| Formula | Space group | Case | Theory | Remark | Result |
|---|---|---|---|---|---|
| wurtzite indium nitride | P63mc | iron dopant on an indium site | r²SCAN with HSE06 band edges | a charge may not be stable; this method missed its lab check | highest stable charge q 3 e |
| Ru(CH2CHCHCH)(CO)3 adsorbed on the Ru (0001) facet | - | - | RPBE//rev-vdW-DF2 | the same calculation in rev-vdW-DF2 missed its lab check | ΔE_form (ref. Ru(s), CH4(g), H2O(g), H2(g)) 9.37 eV |
| a-Si3N4 slab terminated by NH2 (4.3 nm⁻²) and NH (4.3 nm⁻²) | - | (diisopropylamino)silane adsorbed, supercell area of 1.16 nm² | HSE06-D3(BJ)//r²SCAN+rVV10 | not checked against measurements; one patch of a glass that a learned potential made; the slab has a lower form | ΔE_ads for the molecularly adsorbed state (negative = stable) -0.81 eV |
| titanium (Ti) | P63/mmc | (0001) face, outermost Ti atom of a relaxed 1×1 slab, thickness 18.6 Å, interlayer spacing 2.32 Å at the cleavage plane | r2SCAN meta-GGA | in r2SCAN the structure is unstable, or nearly so, even before it's strained; r2SCAN probably overstates the clean faces' magnetism | vertical shift from the bulk lattice site (positive towards the vacuum) -0.07 Å; lateral atomic relaxation from the bulk-truncated position 0.00 Å; QTAIM atomic charge -0.13 e; minimum Ti-Ti distance 2.772 Å; local magnetic moment 0.75 Bohr magnetons |
| the reaction Al(CH3)3* + MoBr4* → Al(CH3)3Br* + MoBr3* on Mo(110) | - | - | harmonic transition-state theory on rev-vdW-DF2 | this method missed its lab check on barriers; close to its periodic image, so may depend on the cell's size; only an estimate, as no saddle converged; a reactant or product has no intact minimum | log10(k_f/s⁻¹) at 200 °C, per site at unit coverages 9.7; log10(k_f/s⁻¹) at 300 °C, per site at unit coverages 10.3; log10(k_f/s⁻¹) at 400 °C, per site at unit coverages 10.7 |
| reaction Ir(CH2CHCHCH2)Cp(g) → Ir(s) + 9/2 C2H2(g) + H2(g) | - | - | ωB97M-V with measured sublimation enthalpies | this method missed its lab check | reaction enthalpy at 298 K 8.25 eV |
| hydroxylated α-Al2O3(0001) with a bridging OH density of 15.3 nm⁻² | - | band of the Al-O stretch of OH bonded to two Al (mixed with the motion of the slab's own bonds; one mode per cell) at the reacting site after the step O-H* + SiMe2(NMe2)2 → O-SiMe2(NMe2)* + HNMe2, simulation cell of 1.4 nm² | GGA-PBEsol | not checked against measurements; the product may have lower forms; less sure, as it couples to atoms that were held; rough, from few k-points | sum of the two in-plane components of the infrared intensity per cell 70 km/mol |
| baddeleyite-type hafnium oxide | - | boron interstitial defect, lowest-energy configuration for each charge state | HSE06 hybrid DFT | not checked against measurements | ΔE_f (q = -1, E_F = E_VBM) at a hydrostatic volume change ΔV/V_0 = -1.5% 81 meV; ΔE_f (q = -1, E_F = E_VBM) at a hydrostatic volume change ΔV/V_0 = +1.5% -63 meV; change in defect formation energy at -2% biaxial strain in the (001) plane for charge state -1, with the Fermi level at the VBM 515 meV; change in defect formation energy at +2% biaxial strain in the (001) plane for charge state -1, with the Fermi level at the VBM -421 meV; change in defect formation energy at -1% strain under uniaxial stress along [100], charge state -1, Fermi level at the VBM 34 meV; change in defect formation energy at +1% strain under uniaxial stress along [100], charge state -1, Fermi level at the VBM -36 meV |
| oxygen-deficient Al-doped rutile TiO2 (2 Ti-site Al and 1 O vacancy in 8 f.u.) | - | film orientation: (001), biaxial strain: -2%, space group: Cm, configuration: lowest in energy found, axes: ideal rutile cell with a ≤ b | DFT-LDA | the same calculation in r2SCAN+rVV10 missed its lab check; r2SCAN+rVV10 missed a lab check of how strain shifts anatase's soft mode; undoped rutile TiO2 comes out much too soft | soft-mode frequency ω_s in the a direction 113 cm⁻¹; soft-mode frequency along the b axis 113 cm⁻¹; polar soft-mode frequency ω_SM along c 151 cm⁻¹; a-axis soft-mode contribution normalized to the a-axis ionic dielectric constant 0.12; soft-mode share of the b-axis lattice permittivity 0.12; soft-mode fraction of the ionic dielectric tensor component ε_ion,cc 0.54 |
| post-reaction complex of the ligand exchange TiF4 + Zn(C2H5)2 → Ti(C2H5)F3 + Zn(C2H5)F in the gas phase | - | singlet spin state | ωB97X-D3(BJ) | - | Zn–F distance (bond formed in the reaction) 1.94 Å; MBO of the Zn–F bond that forms in the reaction 0.37 |
| gaseous InCl2 | - | name: indium dichloride | ωB97M-V//ωB97X-D3(BJ) | - | energy of the optimised cation relative to the vertically ionised molecule -1.04 eV; E(anion, optimized) − E(anion, neutral geometry) -0.60 eV |
| Me-amd* + HCOOH* → HMe-amd* + HCOO* on the Cu(111) surface | - | HMe-amd: N,N'-dimethylacetamidine, Me-amd: N,N'-dimethylacetamidinate | harmonic transition-state theory on optB88-vdW//rev-vdW-DF2 | the same calculation in rev-vdW-DF2 missed its lab check on barriers | log10(k_f/s⁻¹) at 200 °C, per site at unit coverages 12.7; log10(k_f/s⁻¹) at 300 °C, per site at unit coverages 12.5; log10(k_f/s⁻¹) at 400 °C, per site at unit coverages 12.3; log10 k_b (s⁻¹ per site, unit coverages) at 300 °C 9.3 |
| gas-phase reaction VCp2 + HF → VCpF + CpH | - | - | PBE0-D3(BJ) | not checked against measurements; the saddle lies below the separated products; the barrier from the reactants' complex may be much higher | enthalpy of activation at 298 K (one step, relative to separated reactants) 59.6 kJ mol⁻¹; activation entropy at 298 K and 1 bar for a single step, relative to separated reactants -106 J/(mol K) |
| Rh2Si-terminated MnP-type RhSi(101) / 4 atomic planes of hcp Ru(0001) / Rh2Si-terminated MnP-type RhSi(101) junction | - | listed from the bottom up, matched at 3:12:3 surface cells, strained by up to 2.8%, close-packed rows parallel, the two leads twinned | GGA-PBEsol | the same calculation in r2SCAN missed its lab check; an idealized interface | work of adhesion of the interface between Ru and the upper RhSi 4.00 J/m^2 |
| zinc-blende aluminum arsenide | F-43m | vacancy on Al's site, net charge -3 e | GGA-PBEsol | a lower structure may have been missed; this charge state may not be the stable one | vacancy–As distance (4 nearest As atoms) 2.19 Å |
| monolayer Ga2S3 in the α-In2Se3 structure | - | biaxial strain: +2%, polarization reversal: uniform, lattice: fixed | DFT-LDA | not checked against measurements | switching barrier 107.80 meV per 5-atom cell |
| isolated As⁰–Kr⁰ atom pair | - | lowest-energy state found, classical scattering from the repulsive branch, as a function of c.m. collision energy | scalar-relativistic r²SCAN | not checked against measurements | momentum-transfer cross section at 100 eV 4.45 Å²; momentum-transfer cross section at 300 eV 2.66 Å²; momentum-transfer cross section at 1000 eV 1.43 Å²; momentum-transfer cross section at 3000 eV 0.749 Å² |
| aqueous [Fe(C6H5O7)(OH)(H2O)2]⁻ | - | octahedral, sextet, ligand bound by 1 alcohol O and 2 carboxyl O, protonated at carboxyl O; ligand, in any protonation state: citrate | ωB97M-V/SMD//B3LYP-D4 with 12 explicit outer waters | - | net intrinsic atomic orbital charge of the outer-sphere water molecules -0.17 e |
| (010)-oriented monoclinic HfO2 between two (001)-oriented TiN electrodes | - | N atom (bonded to 4 Ti at 1.95 to 2.12 Å; 2.2 Å from the defect's centre; in the electrode's outer plane) at a Ti vacancy (in the electrode's outer plane) in a stack | r2SCAN meta-GGA | one small model of the interface; the stack has a lower, rebuilt form | Bader charge on N in the ground state -1.55 e |
| O interstitial near the o-HfO2(100)/a-SiO2 interface | - | 1.3 Å into the amorphous SiO2 from interface 1, bonded to 1 O + 1 Si at charge 0, bonded to 1 Hf + 1 Si at charge -2, Fermi level at the VBM of orthorhombic HfO2, against O2 molecules | HISS | one site in one model; not checked against measurements | ΔE_f, charge state 0 0.85 eV; ΔE_f, charge state -1 4.30 eV; ΔE_f, charge state -2 6.46 eV |
| interstitial H in amorphous InGaZnO4 (cooled at 3 K/ps) | - | mean over samples | HSE06 (relaxed in HSE06) | a learned potential made the glass; not checked against measurements; the RPA puts such levels lower in energy | +1/-1 charge-state transition level measured downward from the CBM (each charge at its preferred site, non-hydride configurations excluded at -1) -0.85 eV |
| clean (0001) surface of ruthenium in comparison with amorphous Al2O3 bearing 7.2 OH per square nanometer | - | initial uptake of tricarbonyl(trimethylenemethane)ruthenium with no inhibitor, partial pressure of the precursor: 10 Pa | transition-state theory on optB88-vdW//r²SCAN+rVV10 (no better than guessing on published processes) | r2SCAN+rVV10 missed its lab check on sticking probabilities; first steps on ideal surfaces, not a film's selectivity; one patch of a glass that a learned potential made; the limits are for a further step that takes 1 s or no time; the slab has a lower form; this approach missed its lab check on selectivity; uptake on Ru(0001) may be too high | lower bound on the base-10 logarithm of the uptake rate on Ru(0001) relative to Al2O3 at 150 °C 6.6; lower bound on the base-10 logarithm of the uptake rate on Ru(0001) relative to Al2O3 at 250 °C 6.4; lower bound on the base-10 logarithm of the uptake rate on Ru(0001) relative to Al2O3 at 350 °C 6.3; maximum log10 ratio of uptake rates, Ru(0001) over Al2O3, at 150 °C (upper bound) 9.9; maximum log10 ratio of uptake rates, Ru(0001) over Al2O3, at 250 °C (upper bound) 9.1; maximum log10 ratio of uptake rates, Ru(0001) over Al2O3, at 350 °C (upper bound) 9.5 |
| clean TiN(100) vs. amorphous Si3N4 (4.3 NH2/nm², 4.3 NH/nm²) | - | initial uptake of bis(ethylcyclopentadienyl)ruthenium after the inhibitor trimethoxy(propyl)silane (100 Pa; a full layer wherever it stays), partial pressure of the precursor: 10 Pa | transition-state theory on rev-vdW-DF2//r²SCAN+rVV10 (no better than guessing on published processes) | this method missed its lab check on sticking probabilities; first steps on ideal surfaces, not a film's selectivity; one patch of a glass that a learned potential made; the limits are for a further step that takes 1 s or no time; the slab has a lower form; this approach missed its lab check on selectivity | lower bound on log₁₀(r_TiN(100)/r_Si3N4) at 150 °C 14.8; lower bound on log₁₀(r_TiN(100)/r_Si3N4) at 250 °C 12.1; lower bound on log₁₀(r_TiN(100)/r_Si3N4) at 350 °C 10.2; upper limit of the common logarithm of the ratio of the uptake rate on the (100) surface of TiN to that on Si3N4 at 150 °C 18.7; upper limit of the common logarithm of the ratio of the uptake rate on the (100) surface of TiN to that on Si3N4 at 250 °C 15.2; upper limit of the common logarithm of the ratio of the uptake rate on the (100) surface of TiN to that on Si3N4 at 350 °C 12.9 |
| F adatom on H-terminated Si(110) (one H per top-layer Si atom) | - | adsorbate density 0.80 nm^-2 | HSE06-D3//r²SCAN+rVV10 | not checked against measurements; a bond of the surface opens | energy of adsorption, negative when adsorption is favorable -3.22 eV; ΔE_ads relative to ½ F2(g) -2.45 eV |